Simulation summary

MoCl5 adsorbed on a full inhibitor layer of imidazole (bound by imidazole → C3H3N2* + ½ H2; 6.1 per nm²) on bare W(110) (1.48 nm² cell) was studied in r2SCAN+rVV10 (remark: the adsorbed precursor is ionized, so this holds only at about one per cell), where its shortest distance from the molecule's Cl to an inhibitor's H equals 2.39 Å, its precursor Mo height above the top non-hydrogen atom of the undisturbed layer equals 2.8 Å and its net Bader charge of the adsorbed molecule equals -1.09 e.

MoCl5 adsorbed on a full inhibitor layer of (dimethylamino)dimethyl(octyl)silane (bound by SiMe2(nOct)(NMe2) + H* → SiC10H23* + C2H7N; 2.8 per nm²), less one molecule per cell, on a-SiO2 with a surface OH coverage of 4.1 per nm² (in-plane cell area 1.45 nm²) was studied in r2SCAN+rVV10 (remark: a better pose may have been missed; one patch of a glass that a learned potential made; the reference layer relaxed to a lower form; the slab has a lower form), where its shortest distance from the molecule's Cl to an inhibitor's H equals 2.75 Å, its precursor Mo height above the top non-hydrogen atom of the undisturbed layer equals -2.1 Å and its net Bader charge of the adsorbed molecule equals -0.04 e.

HfCl4 adsorbed on a full inhibitor layer of butylphosphonic acid (bound by BuPO3H2 → PC4H10O3* + ½ H2; 4.8 per nm²) on bare Pt(111) surface (in-plane cell area 1.67 nm²) was studied in r2SCAN+rVV10, where its shortest distance from the molecule's Cl to an inhibitor's H equals 2.21 Å, its shortest distance from the molecule's Hf to an inhibitor's O equals 2.24 Å, its precursor Hf height above the top non-hydrogen atom of the undisturbed layer equals 1.8 Å and its net Bader charge of the adsorbed molecule equals -0.02 e.

Within r2SCAN+rVV10, MoCl5 adsorbed on a full inhibitor layer of butylphosphonic acid (bound by BuPO3H2 → PC4H10O3* + ½ H2; 5.2 per nm²) on bare cubic TaN(100), distorted (1.54 nm² cell) (remark: its electronic state is in doubt; the adsorbed precursor is ionized, so this holds only at about one per cell; the ideal slab's distortion is peculiar to this cell) is found to have a shortest distance from the molecule's Cl to an inhibitor's H of 2.57 Å, a precursor Mo height above the top non-hydrogen atom of the undisturbed layer of 1.3 Å and a net Bader charge of the adsorbed molecule of -0.78 e.

HfCl4 adsorbed on a full inhibitor layer of isopropanol (bound by iPrOH + OH* → C3H7O* + H2O; 5.0 per nm²) on a-HfO2 with a surface OH coverage of 6.7 per nm² (in-plane cell area 1.19 nm²) was studied in r2SCAN+rVV10 (remark: one patch of a glass that a learned potential made), where its shortest distance from the molecule's Cl to an inhibitor's H equals 2.89 Å.